Relaxed structures from a DFT study of cyclo[CH(SiI)CHCHCHCH] adsorbed on Ni/Si-terminated NiSi(010) (axes b < a < c)

They can include metastable forms and reference structures, such as a clean host or a free molecule. Learned potentials proposed many of the starting structures, and made any amorphous part.

A slab (C5H5INi40Si41), relaxed in rev-vdW-DF2 with the first 32 atoms held:
92
Lattice="11.2008 0 0 -5.6004 10.3126 0 0 0 25" pbc="T T F"
Ni 1.742 0.04 6
Ni 7.342 0.04 6
Si -0.473 0.931 6
Si 5.128 0.931 6
Ni 1.058 2.618 6
Ni 6.659 2.618 6
Si 3.273 3.509 6
Si 8.873 3.509 6
Ni 1.742 5.196 6
Ni 7.343 5.196 6
Si -0.473 6.087 6
Si 5.128 6.087 6
Ni 1.058 7.774 6
Ni 6.659 7.774 6
Si -2.328 8.666 6
Si 3.273 8.666 6
Si 2.328 1.647 7.682
Si 7.928 1.647 7.682
Ni -1.058 2.538 7.682
Ni 4.542 2.538 7.682
Si 0.473 4.225 7.682
Si 6.073 4.225 7.682
Ni -1.742 5.117 7.682
Ni 3.858 5.117 7.682
Si -3.273 6.803 7.682
Si 2.328 6.803 7.682
Ni -1.058 7.695 7.682
Ni 4.542 7.695 7.682
Si 0.473 9.382 7.682
Si 6.073 9.382 7.682
Ni -1.742 10.273 7.682
Ni 3.858 10.273 7.682
Ni 7.354 0.04 9.343
Si -0.425 0.933 9.314
Si 5.138 0.927 9.34
Ni 6.642 2.628 9.332
Si 8.834 3.54 9.318
Ni 1.752 5.211 9.346
Si -2.339 8.682 9.336
Ni 1.758 0.051 9.353
Ni 1.089 2.649 9.391
Si 3.279 3.529 9.353
Ni 7.315 5.218 9.403
Si -0.466 6.1 9.351
Si 5.098 6.088 9.376
Ni 1.069 7.778 9.377
Ni 6.641 7.779 9.364
Si 3.271 8.64 9.366
Ni -1.048 2.559 10.894
Si 7.967 1.663 10.986
Ni 4.536 2.511 11.023
Si 6.029 4.186 11.025
Ni -1.765 5.149 11.034
Si -3.263 6.839 11.041
Ni -1.079 7.731 10.998
Si 0.479 9.399 11.021
Si 6.056 9.368 11.027
Ni 3.885 10.286 10.966
Si 2.362 1.628 11.051
Si 0.463 4.309 11.051
Ni 3.88 5.08 11.12
Si 2.324 6.728 11.093
Ni 4.518 7.675 11.084
Ni -1.704 10.28 11.052
Ni 7.379 0.104 12.55
Ni 0.994 2.655 12.452
Ni 1.058 7.847 12.547
Ni 1.718 0.066 12.568
Si -0.433 0.921 12.63
Si 8.908 3.45 12.591
Ni 7.286 5.181 12.587
Si -0.449 6.146 12.649
Ni 6.684 7.819 12.574
Si 3.207 8.707 12.628
Si 5.271 0.925 12.658
Ni 6.735 2.639 12.66
Si 3.152 3.46 12.681
Si -2.378 8.662 12.71
Ni 1.665 5.247 12.786
Si 5.108 6.178 12.79
Si 6.387 4.005 14.352
C 4.273 5.911 14.543
C 3.473 3.623 14.571
C 2.762 5.892 14.626
C 2.296 4.583 14.731
H 2.195 6.771 14.93
C 4.665 4.484 15.023
H 3.371 2.668 15.104
H 1.328 4.283 15.137
H 4.707 6.692 15.188
H 4.715 4.468 16.129
I 7.946 4.372 16.267

A slab (C5H5INi40Si41), relaxed in rev-vdW-DF2 with the first 32 atoms held:
92
Lattice="11.2008 0 0 -5.6004 10.3126 0 0 0 25" pbc="T T F"
Ni 1.742 0.04 6
Ni 7.342 0.04 6
Si -0.473 0.931 6
Si 5.128 0.931 6
Ni 1.058 2.618 6
Ni 6.659 2.618 6
Si 3.273 3.509 6
Si 8.873 3.509 6
Ni 1.742 5.196 6
Ni 7.343 5.196 6
Si -0.473 6.087 6
Si 5.128 6.087 6
Ni 1.058 7.774 6
Ni 6.659 7.774 6
Si -2.328 8.666 6
Si 3.273 8.666 6
Si 2.328 1.647 7.682
Si 7.928 1.647 7.682
Ni -1.058 2.538 7.682
Ni 4.542 2.538 7.682
Si 0.473 4.225 7.682
Si 6.073 4.225 7.682
Ni -1.742 5.117 7.682
Ni 3.858 5.117 7.682
Si -3.273 6.803 7.682
Si 2.328 6.803 7.682
Ni -1.058 7.695 7.682
Ni 4.542 7.695 7.682
Si 0.473 9.382 7.682
Si 6.073 9.382 7.682
Ni -1.742 10.273 7.682
Ni 3.858 10.273 7.682
Ni 1.763 0.051 9.346
Si -0.413 0.917 9.298
Si 5.128 0.937 9.344
Ni 6.632 2.639 9.35
Si 8.837 3.56 9.313
Si -0.461 6.082 9.333
Ni 1.058 7.774 9.347
Si 3.244 8.64 9.333
Si -2.344 8.673 9.339
Ni 7.331 0.038 9.353
Ni 1.079 2.629 9.36
Si 3.275 3.512 9.368
Ni 1.761 5.216 9.406
Ni 7.331 5.228 9.367
Si 5.106 6.085 9.383
Ni 6.661 7.793 9.4
Si 7.989 1.647 10.947
Ni -1.072 2.536 10.862
Ni 3.876 10.264 10.911
Si 0.442 4.217 10.984
Si 6.022 4.221 11.025
Ni -1.068 7.672 10.951
Ni 4.529 7.707 11.009
Si 0.465 9.351 11.036
Ni -1.721 10.274 11.036
Si 2.295 1.574 11.091
Ni 4.495 2.521 11.061
Ni -1.695 5.141 11.069
Ni 3.868 5.094 11.125
Si -3.247 6.797 11.068
Si 2.334 6.836 11.106
Si -5.119 9.463 11.087
Ni 7.401 0.096 12.485
Ni 0.913 2.65 12.487
Ni 6.77 2.669 12.46
Ni 1.761 5.14 12.534
Ni 7.355 5.177 12.541
Ni 6.594 7.82 12.508
Si 10.624 0.939 12.64
Si 5.275 0.99 12.62
Si 8.894 3.441 12.628
Si -2.531 8.704 12.571
Si 3.239 8.675 12.643
Si -0.288 6.057 12.666
Si 5.236 6.058 12.678
Si 3.143 3.305 12.796
Ni 1.044 7.891 12.751
Ni 1.643 0.151 12.88
Si -0.757 8.587 14.043
C 4.632 1.173 14.421
C 3.468 2.204 14.43
C 2.247 1.332 14.623
C 2.595 0 14.88
H 5.507 1.544 14.979
H 1.303 1.768 14.958
C -1.503 10.167 15.029
H 3.558 2.909 15.278
I -1.538 6.352 15.289
H -3.687 9.603 15.354
H -1.26 10.074 16.104

A slab (C5H5INi40Si41), relaxed in rev-vdW-DF2 with the first 32 atoms held:
92
Lattice="11.2008 0 0 -5.6004 10.3126 0 0 0 25" pbc="T T F"
Ni 1.742 0.04 6
Ni 7.342 0.04 6
Si -0.473 0.931 6
Si 5.128 0.931 6
Ni 1.058 2.618 6
Ni 6.659 2.618 6
Si 3.273 3.509 6
Si 8.873 3.509 6
Ni 1.742 5.196 6
Ni 7.343 5.196 6
Si -0.473 6.087 6
Si 5.128 6.087 6
Ni 1.058 7.774 6
Ni 6.659 7.774 6
Si -2.328 8.666 6
Si 3.273 8.666 6
Si 2.328 1.647 7.682
Si 7.928 1.647 7.682
Ni -1.058 2.538 7.682
Ni 4.542 2.538 7.682
Si 0.473 4.225 7.682
Si 6.073 4.225 7.682
Ni -1.742 5.117 7.682
Ni 3.858 5.117 7.682
Si -3.273 6.803 7.682
Si 2.328 6.803 7.682
Ni -1.058 7.695 7.682
Ni 4.542 7.695 7.682
Si 0.473 9.382 7.682
Si 6.073 9.382 7.682
Ni -1.742 10.273 7.682
Ni 3.858 10.273 7.682
Si 8.825 3.472 9.312
Si -0.417 6.122 9.288
Ni 1.075 7.809 9.326
Si -2.336 8.694 9.335
Ni 7.359 0.037 9.367
Ni 1.745 0.06 9.371
Si -0.455 0.915 9.355
Si 5.128 0.954 9.363
Ni 1.076 2.626 9.386
Ni 6.642 2.63 9.374
Si 3.287 3.516 9.374
Ni 1.771 5.212 9.383
Ni 7.302 5.196 9.367
Si 5.109 6.092 9.37
Ni 6.63 7.786 9.351
Si 3.304 8.664 9.376
Ni -1.76 5.112 10.797
Si 7.984 1.621 11.017
Ni -1.062 2.514 10.988
Si 0.4 4.25 10.981
Si -3.242 6.838 10.964
Si 2.315 6.838 11.035
Ni -1.076 7.698 10.978
Si 6.072 9.341 11.046
Si 0.471 9.35 11.034
Ni -1.718 10.294 11.028
Si 2.365 1.678 11.09
Ni 4.513 2.574 11.098
Si 6.049 4.24 11.09
Ni 3.868 5.131 11.095
Ni 4.518 7.651 11.117
Ni 3.909 10.24 11.068
Ni 7.377 0.036 12.537
Ni 1.027 2.721 12.531
Ni 6.764 2.656 12.542
Ni 7.493 5.254 12.477
Ni 1.756 0.059 12.557
Si 5.296 0.928 12.584
Ni 1.616 5.303 12.602
Si -0.616 5.97 12.599
Ni 0.925 7.742 12.616
Ni 6.716 7.777 12.563
Si -0.349 0.935 12.665
Si 8.912 3.516 12.657
Si -2.378 8.633 12.652
Si 3.146 3.628 12.808
Si 5.3 6.002 12.787
Si 3.223 8.624 12.772
Si 2.445 6.82 14.154
H 4.974 3.045 14.463
C 4.176 3.808 14.464
C 4.75 5.257 14.503
H 5.705 5.228 15.064
C 3.726 6.038 15.361
I 0.701 8.01 15.627
C 3.292 3.753 15.667
H 4.172 6.866 15.934
H 2.863 2.82 16.04
C 3.051 4.975 16.173
H 2.394 5.199 17.014

A slab (C5H5INi40Si41), relaxed in rev-vdW-DF2 with the first 32 atoms held:
92
Lattice="11.2008 0 0 -5.6004 10.3126 0 0 0 25" pbc="T T F"
Ni 1.742 0.04 6
Ni 7.342 0.04 6
Si -0.473 0.931 6
Si 5.128 0.931 6
Ni 1.058 2.618 6
Ni 6.659 2.618 6
Si 3.273 3.509 6
Si 8.873 3.509 6
Ni 1.742 5.196 6
Ni 7.343 5.196 6
Si -0.473 6.087 6
Si 5.128 6.087 6
Ni 1.058 7.774 6
Ni 6.659 7.774 6
Si -2.328 8.666 6
Si 3.273 8.666 6
Si 2.328 1.647 7.682
Si 7.928 1.647 7.682
Ni -1.058 2.538 7.682
Ni 4.542 2.538 7.682
Si 0.473 4.225 7.682
Si 6.073 4.225 7.682
Ni -1.742 5.117 7.682
Ni 3.858 5.117 7.682
Si -3.273 6.803 7.682
Si 2.328 6.803 7.682
Ni -1.058 7.695 7.682
Ni 4.542 7.695 7.682
Si 0.473 9.382 7.682
Si 6.073 9.382 7.682
Ni -1.742 10.273 7.682
Ni 3.858 10.273 7.682
Si 5.163 0.972 9.311
Ni 1.029 2.639 9.328
Ni 6.684 2.648 9.347
Si 3.271 3.538 9.334
Si 5.139 6.096 9.336
Ni 6.641 7.779 9.349
Si -2.376 8.665 9.323
Si 3.256 8.656 9.332
Ni 1.714 0.049 9.435
Ni 7.358 0.048 9.358
Si -0.485 0.936 9.357
Si 8.913 3.515 9.387
Ni 1.735 5.202 9.381
Ni 7.357 5.215 9.377
Si -0.462 6.057 9.354
Ni 1.06 7.763 9.376
Ni 3.888 0.001 10.922
Ni -1.086 7.678 10.945
Si 7.976 1.659 11.022
Si 2.371 1.751 10.952
Ni 4.526 2.582 11.03
Si 6.098 4.204 11.019
Ni 3.883 5.146 11.025
Ni 4.488 7.68 11.036
Si 0.409 9.377 10.96
Ni 3.851 10.24 11.027
Ni -1.037 2.495 11.137
Si 0.484 4.164 11.101
Ni -1.725 5.122 11.052
Si 2.319 6.794 11.09
Si -3.295 6.866 11.12
Si 6.015 9.296 11.065
Ni 1.858 0.077 12.348
Ni 7.267 0.085 12.469
Ni 6.679 2.647 12.55
Si 5.355 6.117 12.495
Ni 0.99 7.852 12.53
Si 5.198 0.937 12.577
Ni 1.717 5.228 12.616
Ni 7.383 5.209 12.562
Si -2.286 8.681 12.635
Si -0.427 0.816 12.697
Ni 1.145 2.534 12.734
Si 8.81 3.477 12.72
Si 3.209 3.555 12.661
Si -0.417 6.084 12.672
Si 3.149 8.705 12.702
Ni 6.7 7.93 12.896
C 10.341 0.039 14.441
Si 1.722 1.081 14.36
C 4.115 8.923 14.377
C 5.277 8.009 14.648
H 9.666 0.751 14.94
H 5.125 6.963 14.925
C 6.406 8.715 15.029
H 3.357 8.794 15.174
C -5.117 10.183 15.199
H -3.921 8.262 15.501
I 3.79 1.135 15.809
H 0.392 0.083 16.281

A slab (C5H5INi40Si41), relaxed in rev-vdW-DF2 with the first 32 atoms held:
92
Lattice="11.2008 0 0 -5.6004 10.3126 0 0 0 25" pbc="T T F"
Ni 1.742 0.04 6
Ni 7.342 0.04 6
Si -0.473 0.931 6
Si 5.128 0.931 6
Ni 1.058 2.618 6
Ni 6.659 2.618 6
Si 3.273 3.509 6
Si 8.873 3.509 6
Ni 1.742 5.196 6
Ni 7.343 5.196 6
Si -0.473 6.087 6
Si 5.128 6.087 6
Ni 1.058 7.774 6
Ni 6.659 7.774 6
Si -2.328 8.666 6
Si 3.273 8.666 6
Si 2.328 1.647 7.682
Si 7.928 1.647 7.682
Ni -1.058 2.538 7.682
Ni 4.542 2.538 7.682
Si 0.473 4.225 7.682
Si 6.073 4.225 7.682
Ni -1.742 5.117 7.682
Ni 3.858 5.117 7.682
Si -3.273 6.803 7.682
Si 2.328 6.803 7.682
Ni -1.058 7.695 7.682
Ni 4.542 7.695 7.682
Si 0.473 9.382 7.682
Si 6.073 9.382 7.682
Ni -1.742 10.273 7.682
Ni 3.858 10.273 7.682
Ni 7.373 0.058 9.329
Si 5.131 0.964 9.334
Si 3.264 3.517 9.336
Ni 1.761 5.199 9.348
Si -0.422 6.086 9.32
Si 5.146 6.08 9.331
Si -2.365 8.703 9.309
Ni 1.718 0.067 9.351
Si -0.51 0.937 9.387
Ni 1.047 2.64 9.38
Ni 6.668 2.627 9.381
Si 8.863 3.479 9.353
Ni 7.343 5.181 9.373
Ni 1.088 7.788 9.429
Ni 6.641 7.787 9.356
Si 3.288 8.668 9.359
Ni -1.717 5.106 10.94
Ni -1.09 7.729 10.914
Si 0.424 9.481 10.947
Ni 3.873 0.006 11.028
Si 2.3 1.626 11.024
Ni -1.074 2.543 11.048
Ni 4.518 2.571 11.03
Ni 3.915 5.106 11.034
Si -3.215 6.798 10.958
Ni 4.548 7.655 11.03
Si 6.02 9.388 11.024
Si 7.919 1.591 11.101
Si 6.086 4.217 11.087
Si 0.489 4.294 11.119
Si 2.378 6.717 11.066
Ni 3.836 10.234 11.134
Ni 0.934 7.812 12.352
Ni 1.721 0.061 12.548
Si 3.035 3.549 12.485
Ni 7.411 5.272 12.533
Ni 6.733 7.818 12.473
Ni 1.01 2.635 12.561
Ni 6.686 2.656 12.617
Si -0.528 6.105 12.642
Si -2.393 8.666 12.576
Si -0.411 0.898 12.717
Si 5.196 0.981 12.652
Si 8.824 3.508 12.674
Si 5.25 6.124 12.705
Si 3.226 8.549 12.693
Ni 1.653 10.267 12.727
Ni 1.686 5.353 12.9
C 4.276 6.344 14.376
C 3.656 7.775 14.438
Si 1.074 8.825 14.361
C 3.108 5.435 14.647
H 3.257 4.389 14.928
H 4.335 8.486 14.935
C 1.983 6.147 15.028
H 5.03 6.211 15.176
C 2.314 7.614 15.197
H 1.106 5.7 15.5
I -0.98 8.914 15.824
H 2.407 7.826 16.28

A slab (C5H5INi40Si41), relaxed in rev-vdW-DF2 with the first 32 atoms held:
92
Lattice="11.2008 0 0 -5.6004 10.3126 0 0 0 25" pbc="T T F"
Ni 1.742 0.04 6
Ni 7.342 0.04 6
Si -0.473 0.931 6
Si 5.128 0.931 6
Ni 1.058 2.618 6
Ni 6.659 2.618 6
Si 3.273 3.509 6
Si 8.873 3.509 6
Ni 1.742 5.196 6
Ni 7.343 5.196 6
Si -0.473 6.087 6
Si 5.128 6.087 6
Ni 1.058 7.774 6
Ni 6.659 7.774 6
Si -2.328 8.666 6
Si 3.273 8.666 6
Si 2.328 1.647 7.682
Si 7.928 1.647 7.682
Ni -1.058 2.538 7.682
Ni 4.542 2.538 7.682
Si 0.473 4.225 7.682
Si 6.073 4.225 7.682
Ni -1.742 5.117 7.682
Ni 3.858 5.117 7.682
Si -3.273 6.803 7.682
Si 2.328 6.803 7.682
Ni -1.058 7.695 7.682
Ni 4.542 7.695 7.682
Si 0.473 9.382 7.682
Si 6.073 9.382 7.682
Ni -1.742 10.273 7.682
Ni 3.858 10.273 7.682
Si 5.159 0.92 9.347
Ni 1.039 2.622 9.338
Si 3.236 3.519 9.306
Ni 7.38 5.217 9.349
Si 5.187 6.106 9.311
Ni 1.02 7.776 9.342
Si 3.232 8.686 9.314
Ni 1.747 0.037 9.352
Ni 7.331 0.049 9.376
Si -0.494 0.946 9.363
Ni 6.683 2.646 9.408
Si 8.879 3.522 9.359
Ni 1.728 5.216 9.358
Si -0.489 6.065 9.362
Ni 6.687 7.792 9.397
Si -2.327 8.645 9.356
Ni 4.556 2.576 10.915
Ni 3.896 5.145 10.895
Ni 4.49 7.722 10.945
Si 2.395 1.657 10.971
Si 0.487 4.192 11.012
Si 2.319 6.84 11.007
Ni -1.111 7.618 11.028
Si 6.012 9.417 11.001
Ni -1.731 10.242 11.012
Si 7.942 1.624 11.082
Ni -1.089 2.554 11.054
Si 6.08 4.335 11.061
Ni -1.703 5.097 11.111
Si -3.275 6.733 11.138
Si 0.447 9.283 11.066
Ni 3.842 10.265 11.053
Ni 1.926 5.173 12.449
Ni 1.706 0.138 12.506
Ni 1.139 2.638 12.52
Ni 6.592 2.68 12.472
Ni 6.564 7.858 12.5
Ni 7.286 0.029 12.575
Si 5.173 0.944 12.576
Si -0.392 0.958 12.647
Si 3.308 3.424 12.649
Si 5.041 6.142 12.625
Si 8.721 3.529 12.693
Ni 0.971 7.689 12.721
Si 3.133 8.577 12.661
Si -2.499 8.726 12.653
Ni 7.196 5.316 12.842
Si -0.21 5.734 12.82
Si -0.856 7.993 14.125
C -1.98 3.996 14.495
C -0.937 5.135 14.503
C 7.908 4.703 14.778
C -3.119 6.076 14.867
C -1.655 6.421 14.996
H 7.014 4.167 15.105
H -0.061 4.889 15.123
H 9.448 3.157 15.17
H 7.305 6.762 15.209
I -0.427 9.632 16.006
H -1.476 6.595 16.077
